Simulation summary

[RPBE//r²SCAN+rVV10] otherwise H-passivated Si(001)-2×1 surface with rebonded SB steps, reaction H2Se(g) → SeH* + H* (dissociative adsorption) at two neighbouring rebonded atoms at a step's foot (bare Si and bare Si), 4.73 nm² simulation cell (remark: not checked against measurements): adsorption energy before reaction (negative if bound) = 0.07 eV, reaction energy relative to the separated reactants = -2.55 eV
[HSE06] bixbyite indium oxide (space group Ia-3), interstitial fluorine atom neighboring an interstitial hydrogen atom, +1 charge state, S = 1/2, symmetry close to C1 (remark: the defect's images may have set the spin's place): N↑ − N↓ summed over all F atoms = 0.02 electrons, N↑ − N↓ summed over all H atoms = 0.00 electrons, N↑ − N↓ summed over all In atoms = -0.03 electrons, N↑ − N↓ summed over all O atoms = 1.01 electrons
[transition-state theory on optB88-vdW//r²SCAN+rVV10] a-HfO2 with a surface OH coverage of 6.7 per nm², reaction [C6H6N]* + MoCl5 → Cl* + [C6H6N]MoCl4 at a full inhibitor layer of aniline (bound by aniline + OH* → C6H6N* + H2O; 4.2 per nm²), at a gas pressure of 10 Pa, in a 1.19 nm² simulation cell (remark: not checked against measurements; from a constrained structure, not a true saddle; one patch of a glass that a learned potential made; with estimated vibrations): log10(k_−1/s⁻¹) for the reverse step at 400 °C = -2.5, log10 of the reaction probability at 400 °C = -8.0
[HSE06] β-gallium oxide, gallium-site lithium, on Ga bonded to 4 O at 1.84 Å on average, magnetization 3 μB per cell at charge +1 and 2 μB per cell at charge 0, not the lowest-energy form at charge 0 (remark: the spin is unsure): ΔQ (+1/0) = 2.36 amu^½ Å, largest single-atom relaxation between charge states +1 and 0 = 0.17 Å
[LC-ωPBE-D3(BJ)/SMD//B3LYP-D4] hydrolysis of the Ge–Si bond in the SiGe cluster model Ge(SiH3)F2-SiH3 by H2O in aqueous solution, 3 additional explicit water molecules, pure water, associative pathway, not the lowest one found (remark: this method missed its lab check; ωB97M-V's barriers for Ge and SiGe are far above those from measured etch rates): free energy of activation ΔG_act (25 °C, max. rise from reactants or any prior minimum) = 172.9 kJ/mol
[ωB97M-V//ωB97X-D3(BJ)] Pb⁺ production from gas-phase PbCl⁺ by loss of atomic chlorine (remark: not checked against measurements): D(0 K) = 2.79 eV
[r²SCAN+rVV10] arsenic triselenide (space group C2/m), interstitial titanium atom (remark: this charge state isn't settled): QTAIM charge of the Ti atom with the defect in the -2 charge state = 1.54 e
[r²SCAN-D4//ωB97X-D3(BJ)] gas-phase ion-pair formation e⁻ + SnCl3(OiPr) → SnCl2(OiPr)⁺ + Cl⁻ + e⁻ (remark: not checked against measurements): E_th (thermochemical, 0 K) = 8.06 eV
[RPBE on rescaled r²SCAN geometries] nickel monoaluminide (space group Pm-3m), free-standing [111] nanowire (d = 0.65 nm), 14 atoms/cell, cell formula Al7Ni7 (remark: not checked against measurements): formation energy per atom relative to the parent bulk crystal at 0 K = 0.833 eV per atom, excess energy per unit nominal surface area at 0 K = 1.78 J m-2
[PBEsol] β-Si3N4(0001) (NH2: 6.0 nm⁻², NH: 6.0 nm⁻²), band of the antisymmetric deformation of CH3 bonded to Si (4 modes per cell) at the reacting site after the step N-H* + SiMe2(NMe2)2 → N-SiMe2(NMe2)* + HNMe2, slab model with a cell area of 1.5 nm² (remark: not checked against measurements; the product may have lower forms; rough, from few k-points): infrared band strength per cell, summed over the two in-plane axes = 8.2 km/mol
[rev-vdW-DF2//r²SCAN+rVV10] Si0.5Ge0.5(100)-(2×1), with one Cl on each dimer atom, after adsorbing 0.8 O per nm², reaction H2O(g) → O(surface) + H2(g), 1.23 nm² cell (remark: r2SCAN+rVV10 missed its lab check on metals; a rebuilt layer, which a real surface needn't reach; one random arrangement of the alloy): mean energy change of the reaction on going from zero to this coverage = -1.08 eV
[r²SCAN on r²SCAN+rVV10 geometries] amorphous TiO2 network, reaction Ti-O + H2O → Ti-OH + H-O of one molecule with one Ti-O bond, one bond selected for low E_product, r = 1.82 Å, θ(Ti–O–Ti) = 146°, nearest neighbors of attacked Ti: 5 O, of leaving O: 2 Ti (remark: not checked against measurements; a learned potential made the glass; other bonds change too; the search is unsure in glasses with a metal): insertion energy of the intact molecule from the gas phase to a site beside the bond in the empty glass = 0.51 eV
[r2SCAN] Ge vacancy (V_Ge) near the interface of a coherent Si0.75Ge0.25 film on Si(001), d = 0.7 Å from interface 1 into Si0.75Ge0.25, NN: 4 Si (remark: one site in one model; shallow levels aren't counted; the defect moves or rebonds away from this site): energetically favoured charge state with E_F at the top of the Si0.75Ge0.25 valence band = -1 e, stable charge q at the Si0.75Ge0.25 conduction-band edge Fermi level position = -2 e
[LDA] anatase TiO2 co-doped with 1 Sr and 2 Ta on Ti sites per 8 formula units, energetically preferred among sampled configurations, mechanically free, P1 structure, axes a ≤ b of the anatase parent cell (remark: not checked against measurements; includes local shifts around the defects): mean Ti polar displacement along the a axis = 0.003 Å, average polar shift of Ti in the b direction = 0.005 Å, average Ti polar off-centering along c = 0.090 Å
[r2SCAN] iridium (space group Fm-3m), tensile axis ∥ [110], all other σ_ij = 0: minimum phonon frequency over q-points commensurate with a small supercell at a tensile strain of 5% (excluding acoustic modes at Γ, imaginary given as negative) = 2.03 THz, minimum phonon frequency over q-points commensurate with a small supercell at a tensile strain of 7.5% (excluding acoustic modes at Γ, imaginary given as negative) = -0.14 THz
[r2SCAN] a Si dangling bond (backed by two Si and one O) near the interface of SiO2 on Si0.75Ge0.25(001) strained to Si, 0.7 Å into the Si0.75Ge0.25 from interface 2, total charge 0, reaction: Si-H → bare Si + H on a nearby anion (remark: one path at one site in one model; the same calculation in HSE06 missed its lab check): forward reaction barrier = 3.21 eV, reverse reaction barrier = 0.58 eV, reaction energy, ΔE = 2.63 eV
[LAK on r²SCAN geometries] InGaZnO4 in a low-density amorphous state at 5.53 g/cm³, O atom (neighbours Ga at 1.86 Å (which has 4 O), Zn at 1.98 Å (2 O), Zn at 2.01 Å (5 O), In at 2.30 Å (5 O); 3.09 Å from the defect) at an O vacancy (charge +1; the missing O was bonded to 2 In, 1 Ga and 1 Zn; nearest metals Zn at 1.7 Å, Ga at 1.9 Å, In at 2.3 Å, In at 2.7 Å and Zn at 3.8 Å) (remark: not checked against measurements; a learned potential made the glass; this form is never the stable one in HSE06): isotropic component of the ¹⁷O hyperfine tensor = -39.6 MHz, smallest-magnitude principal value of the ¹⁷O hyperfine tensor = -28.6 MHz, oxygen-17 principal hyperfine parameter A of intermediate magnitude = -28.7 MHz, ¹⁷O hyperfine tensor eigenvalue of greatest magnitude = -61.6 MHz
[r²SCAN-D4/SMD//B3LYP-D4] SiF3-GeH3 + CH3C(O)OOH reaction in water (Si-Ge bond oxidation, cluster model of SiGe), +3 explicit H₂O, c(etchant) = 1 mol/L, stepwise oxidation, alternative to the most favorable path found (remark: this method missed its lab check; ωB97M-V's barriers for Ge and SiGe are far above those from measured etch rates): free energy of activation ΔG_act (25 °C, max. rise from reactants or any prior minimum) = 44.0 kJ/mol
[optB88-vdW//rev-vdW-DF2] the reaction Ru(dmbd)(CO)3* + O* → Ru(CH3C(CH)C(CH2)CH3)(CO)3* + OH* on Ru(10-15), dmbd: 2,3-dimethylbutadiene (remark: this method puts whole depositions too far uphill): reaction energy at infinite separation of the adsorbed species = -1.09 eV
[RPBE//rev-vdW-DF2] the reaction Rh(cod)(Cp)* → Rh(Cp)* + cod* on Rh(111) precovered with 3.8 NH per nm², 1.57 nm² cell, cod: 1,5-cyclooctadiene (remark: DFT didn't follow the whole path; the reactant is unbound in this method, so this means little): barrier height from the adsorbed reactant to the transition state = 2.71 eV
[LDA on r²SCAN geometries] zinc sulfide (space group F-43m), 1/2[1-10](111) slip, on the shuffle plane, hole density n_h = 10×10²⁰ /cm³ (free carriers) (remark: not checked against measurements): γ_usf, relaxed parallel as well as perpendicular to the slip plane = 863 mJ/m²
[HSE06 on r²SCAN+rVV10 geometries] an α-In2Se3-type monolayer of In2S3, at -1% biaxial strain, uniform polarization reversal at fixed lattice (remark: not checked against measurements; not at this method's own saddle): switching barrier = 33.03 meV per 5-atom cell
[HSE06] rutile germanium dioxide (space group P4_2/mnm), oxygen-site fluorine, Δμ_i = 0 for all elements, relative to the elemental phases (remark: not checked against measurements): defect formation energy with E_F halfway between the VBM and CBM = -0.92 eV, thermodynamically stable charge state at E_F = E_VBM + E_g/2 = 1 e, formation energy at the VBM for charge state +1 = -2.82 eV
[scalar-relativistic MP2] pair of neutral I and Ta atoms in vacuum, zero of energy at infinitely separated atoms, lowest electronic state obtained (remark: not checked against measurements): V(r = 0.6 Å) = 2248.5 eV, V(r = 0.7 Å) = 1283.3 eV, V(r = 0.8 Å) = 757.9 eV, V(r = 0.9 Å) = 468.6 eV, V(r = 1 Å) = 300.5 eV
[rev-vdW-DF2//r²SCAN+rVV10] bis(1-dimethylamino-2-methyl-2-propoxo)germanium adsorbed on hydroxylated α-Al2O3(0001), with 15.3 bridging OH per nm², coverage 0.73 × 10¹⁴ cm⁻², molecular state (remark: not checked against measurements): E_slab+ads − E_slab − E_ads,free = -1.11 eV
[rev-vdW-DF2//r²SCAN+rVV10] clean AlN(10-10) surface, reaction N2H4(g) → N2H3* + H* (dissociative adsorption; N2H3 goes to the Al atom and H to the N atom) at two bonded surface atoms (bare Al and bare N), 1.23 nm² simulation cell (remark: not checked against measurements): adsorption energy before reaction (negative if bound) = -2.55 eV, reaction energy relative to the separated reactants = -3.46 eV
[ωB97M-V/SMD//B3LYP-D4] splitting of the germanium model compound GeHF2-GeH3 at the Ge-Ge bond by the HF2⁻ anion in water, 1 M etchant, 3 more waters treated explicitly, associative channel (remark: this method missed its lab check; B3LYP-D4 and ωB97M-V disagree, so the saddle may be misplaced; ωB97M-V's barriers for Ge and SiGe are far above those from measured etch rates): gas-phase electronic contribution to the activation free energy at 25 °C = 22.5 kJ/mol, continuum solvation contribution to the Gibbs energy of activation at 25 °C = 47.7 kJ/mol, ZPE correction to the activation free energy at 25 °C = 7.7 kJ/mol, thermal enthalpy correction to ΔG‡ (excluding ZPE) at 25 °C = -1.1 kJ/mol, −TΔS contribution to ΔG‡ at 25 °C = 57.0 kJ/mol
[LC-ωPBE-D3(BJ)/SMD//B3LYP-D4] aqueous cleavage of the Si-As bond of Si(OH)3-AsH2 (a cluster model of arsenic-doped silicon) by HF, 1 M etchant, 3 more waters treated explicitly, associative channel (remark: this method missed its lab check): G_rel of the reactant complex (RC) at 25 °C, with the infinitely separated reactants set to zero = 21.5 kJ/mol, relative Gibbs energy of TS1 (Si-F formation, 25 °C, separated reactants taken as zero) = 59.8 kJ/mol, ΔG(INT1, adduct) at 25 °C relative to separated reactants = 41.6 kJ/mol, ΔG of TS2 vs. separated reactants (Si–As cleavage, 25 °C) = 65.3 kJ/mol, relative Gibbs energy ΔG of INT2 (bond cleaved, incoming group bound to the central atom, 25 °C, separated reactants as zero) = 44.3 kJ/mol, Gibbs energy ΔG of the post-reactive complex relative to the reactants at infinite separation (25 °C) = -80.6 kJ/mol
[rev-vdW-DF2] Al bearing 2 CH3CH(CH2)CH3 ligands, adsorbed on the mixed Al–Sc-terminated (111) facet of Al3Sc: shortest Al(adsorbate)–Al(surface) bond length = 2.66 Å, shortest Al–Sc bond length between adsorbate and surface = 2.84 Å, shortest C–Sc bond length between adsorbate and surface = 2.73 Å, shortest H–Sc bond length between adsorbate and surface = 2.28 Å, d_max(Al-C) within the adsorbate = 2.03 Å, maximum C–C bond distance in the adsorbate = 1.54 Å
[r²SCAN+rVV10 with PBEsol's Born charges and ε∞] perovskite-type NdAlO3, R-3c, fully optimized at zero pressure, pseudocubic axes ordered a ≤ b ≤ c, single-domain fixed-cell response at 0 K (remark: not checked against measurements; functionals give different space groups): secant permittivity along c between ±1 MV/cm = 23.0, induced polarization along c at 1 MV/cm = 1.95 μC cm⁻², ESD at 1 MV/cm along c = 0.98 J/cm³
[r²SCAN+rVV10//rev-vdW-DF2] the reaction Al(EtCp)(CH3)2* → Al(EtCp)(CH3)* + CH3* on Al/Ir-terminated IrAl(110) (remark: the same calculation in rev-vdW-DF2 missed its lab check): barrier height from the adsorbed reactant to the transition state = 0.25 eV, apparent activation energy relative to the gas-phase reactant = -3.49 eV
[CCSD(T)//ωB97X-D3(BJ)] ion-pair production in the gas phase (e + CFI2 → CFI⁺ + I⁻ + e) (remark: not checked against measurements): E_th (thermochemical, 0 K) = 7.72 eV